Computed values

With rev-vdW-DF2, we obtain for an As-for-Se substitution (As<sub>Se</sub>) (site 3 of 3) in ordered GaSe<sub>0.75</sub>S<sub>0.25</sub> (Pmc2<sub>1</sub>) (sublattice concentration 1/12) (remark: doubtful: it includes the strain energy of another functional's geometry) a substitution energy E<sub>sub</sub> of 1.56 eV. With vdW-DF3-opt2, we obtain for a Zn-for-In substitution (Zn<sub>In</sub>) (site 2 of 4) in ordered In<sub>0.5</sub>Ga<sub>0.5</sub>N (Cm) (sublattice concentration 1/8) (remark: doubtful: it includes the strain energy of another functional's geometry) a substitution energy E<sub>sub</sub> of 1.06 eV. With r²SCAN, we obtain for a Zn-for-Mg substitution (Zn<sub>Mg</sub>) in MgGa<sub>2</sub> (I4/mmm) (sublattice concentration 1/9) a substitution energy E<sub>sub</sub> of 0.36 eV. Calculations on a Pb-for-Bi substitution (Pb<sub>Bi</sub>) in YbAgBi (P6<sub>3</sub>mc) (sublattice concentration 1/12) with GGA-PBEsol yield a substitution energy E<sub>sub</sub> of 0.20 eV. With HSE, we obtain for a Sb-for-Sn substitution (Sb<sub>Sn</sub>) in SrMg<sub>2</sub>SnSi (I4mm) (sublattice concentration 1/5) a substitution energy E<sub>sub</sub> of -0.40 eV. With GGA-PBEsol, we obtain for Mn substituting for Al in ScAlO3 perovskite (Pnma) (1 in 8) a substitution energy E<sub>sub</sub> of 4.09 eV. Calculations on S substituting for P in La3Rh9P2 (P-3m1) (1 in 4) with r²SCAN yield a substitution energy E<sub>sub</sub> of 0.88 eV. Calculations on a S-for-N substitution (S<sub>N</sub>) in ZnHfN<sub>2</sub> (I-42d) (sublattice concentration 1/16) with TM (remark: doubtful: it includes the strain energy of another functional's geometry) yield a substitution energy E<sub>sub</sub> of 1.07 eV. With HSE06+D3(BJ), we obtain for Cl substituting for S in ZrSSe (P63mc) (1 in 8) (remark: doubtful: it includes the strain energy of another functional's geometry) a substitution energy E<sub>sub</sub> of 0.10 eV. Calculations on a C-for-P substitution (C<sub>P</sub>) in Sr<sub>4</sub>PSe<sub>2</sub> (P2<sub>1</sub>/m) (sublattice concentration 1/4) with GGA-PBEsol yield a substitution energy E<sub>sub</sub> of 4.31 eV. With r²SCAN-L, we obtain for a Zn-for-Ge substitution (Zn<sub>Ge</sub>) in V<sub>6</sub>GeSb (Pm-3) (sublattice concentration 1/4) (remark: doubtful: it includes the strain energy of another functional's geometry) a substitution energy E<sub>sub</sub> of 1.71 eV. Calculations on a Se-for-Cl substitution (Se<sub>Cl</sub>) in PbFCl-type CaHCl (P4/nmm) (sublattice concentration 1/16) with GGA-PBEsol yield a substitution energy E<sub>sub</sub> of 2.96 eV. Calculations on a vanadium-for-Mo substitution in MoN (P3m1) (sublattice concentration 1/18) with r²SCAN+SOC (remark: doubtful: it includes the strain energy of another functional's geometry) yield a substitution energy E<sub>sub</sub> of -2.03 eV. With HSE, we obtain for Ti substituting for Zr (site 4 of 4) in Zr5Te6 (P-3m1) (1 in 15) a substitution energy E<sub>sub</sub> of 0.62 eV. With SevenNet-l3i5 (machine-learned potential), we obtain for a Ga-for-Al substitution (Ga<sub>Al</sub>) (next to 5 Al and 6 Cu) in eta2-AlCu (sublattice concentration 1/15) a substitution energy E<sub>sub</sub> of 0.16 eV. With HSE, we obtain for a S-for-N substitution (S<sub>N</sub>) (site 1 of 4) in ordered Hf<sub>0.5</sub>Ti<sub>2.5</sub>N<sub>2</sub>O<sub>3</sub> (Cm) (sublattice concentration 1/12) (remark: doubtful: it includes the strain energy of another functional's geometry) a substitution energy E<sub>sub</sub> of 1.63 eV. With GGA-PBEsol, we obtain for a W-for-Ge substitution (W<sub>Ge</sub>) (site 1 of 2) in GeSe<sub>2</sub> (Fdd2) (sublattice concentration 1/12) a substitution energy E<sub>sub</sub> of 1.25 eV. Calculations on a Br-for-S substitution (Br<sub>S</sub>) (next to 1 Nb and 2 Ta) in TaNb<sub>2</sub>WS<sub>8</sub> (Pmm2) (sublattice concentration 1/16) with SCAN+rVV10 (remark: doubtful: it includes the strain energy of another functional's geometry) yield a substitution energy E<sub>sub</sub> of -0.39 eV. With r²SCAN-L, we obtain for an Au-for-Ni substitution (Au<sub>Ni</sub>) in Ni<sub>2</sub>VPO<sub>7</sub> (Cm) (sublattice concentration 1/6) (remark: doubtful: it includes the strain energy of another functional's geometry) a substitution energy E<sub>sub</sub> of 2.78 eV. With r²SCAN, we obtain for Zn substituting for Al in Al2C (P63/mmc) (1 in 36) a substitution energy E<sub>sub</sub> of 1.23 eV. With r²SCAN, we obtain for an Al-for-Zn substitution (Al<sub>Zn</sub>) in ZnGa<sub>2</sub>O<sub>4</sub> (Imma) (sublattice concentration 1/4) (remark: doubtful) a substitution energy E<sub>sub</sub> of -2.32 eV. Calculations on Br substituting for Cl in Cs2SnCl2At2 (I4/mmm) (1 in 10) with LDA yield a substitution energy E<sub>sub</sub> of 0.23 eV. Calculations on Au substituting for Ag (site 3 of 3) in Ca2Ag4ZnAl3 (P-4m2) (1 in 16) with PET-MAD-S 1.6 (machine-learned potential) yield a substitution energy E<sub>sub</sub> of -1.19 eV. Calculations on Y substituting for La (next to 4 Pd and 8 Si) in La2PdSi3 (Fmmm) (1 in 8) with PET-MAD-S 1.6 (machine-learned potential) yield a substitution energy E<sub>sub</sub> of 0.11 eV.